Simulation summary

| Crystal | Space group | Case | Method | Remark | Result |
|---|---|---|---|---|---|
| diamond cubic Si | Fd3̄m | Ge_{Si}-Zn_{Si}, charge -1, spin 1/2, about Cs symmetry, nucleus: Ge with 3 Si at 2.38 to 2.39 Å and 1 Zn at 2.55 Å, part of the defect and with the most spin | PBEsol on HSE06 geometries | sensitive to the k-mesh; the isotropic part lacks core polarization | a_iso(⁷³Ge) -40.2 MHz; ⁷³Ge axial hyperfine parameter b (defined by A∥ = a + 2b) -12.0 MHz |
| gas-phase reaction SnMeF3 → SnF3 + Me | - | - | a collision-limit estimate on r²SCAN-D4//PBE0-D3(BJ) | not checked against measurements | log10(k∞,max/s⁻¹) at 200 °C -11.8; log10(k∞,max/s⁻¹) at 300 °C -6.6; log10(k∞,max/s⁻¹) at 400 °C -2.9 |